Computed values

DFT (PBEsol) run on Fe3PtNi2 [Cmmm] finished: volume per atom = 11.7 Å³ per atom
MS-PBEl run on In3Rh2Sc3 [P-62m, #189], substitutional iridium impurity at the rhodium site (Ir_Rh), 1 in every 6 substituted (remark: doubtful: it includes the strain energy of another functional's geometry) finished: substitution energy E_sub = 0.16 eV